DFT results

According to PET-OMat-S (machine-learned potential), CuInSe$_2$ in No. 156 has a B$_0$ of 50 GPa. In the lab, CuInSe2 (chalcopyrite, I-42d) shows a bulk modulus of 62 GPa.

At the PET-OMAD-S+D3(BJ) (machine-learned potential) level, RbIBr2 in R-3m shows a B$_0$ of 16 GPa.

At the DFT-PBEsol level, MgLaPdAg in R3m shows a B$_0$ of 67 GPa.

According to DFT-PBEsol, V$_2$WIn in No. 123 has a B$_0$ of 173 GPa.